Computed values

With HSE06 on r²SCAN+rVV10 geometries, we obtain for halite-structured Al0.75Sc0.25N with a cation-site Zn occupancy of 18.8% and compensating nitrogen vacancies making up 6.25% of the N sublattice (stress-free, one quasi-random Al27Sc12Zn9N45 cell) (remark: the same calculation in r2SCAN+rVV10 missed its lab check) an energy relative to the wurtzite-type (B4) structure of 106.8 meV per formula unit.
Calculations on Zn0.67Mg0.33O (wurtzite), Y content 8.33% of cation sites, compensating cation vacancies 4.17% of cation sites (stress-free, one quasi-random Zn26Mg16Y4O48 cell, uniform polarization reversal through the layered hexagonal structure) with PBEsol (remark: the same calculation in r2SCAN+rVV10 missed its lab check; includes an atom's hop to another site; real films switch at far lower fields) yield an intrinsic coercive field from the maximum slope of the switching path, forward of 10.3 MV/cm and an intrinsic coercive field from max. dE/dP along the path, backward switching of 9.5 MV/cm.
With r²SCAN+rVV10, we obtain for polar o-ZrO2 co-doped on the cation sublattice with Y (3.12%) and Nb (3.12%) (stress-free, one quasi-random Zr30YNbO64 cell, uniform polarization reversal through the tetragonal structure) a mean anion travel with respect to the cation sublattice of 0.573 Å and an effective charge of an anion over its travel of -1.97 e.
With r2SCAN, we obtain for a periodically ordered alloy containing 1 Sn_Ge per 8 Ge lattice sites in germanium (space group Fd-3m, #227) (neutral Ge7Sn cell of symmetry P-43m) a mean lattice parameter ⟨a⟩ (host-cell basis) of 5.798 Å and a (V_alloy − V_host) per Sn atom of 11.6 Å3.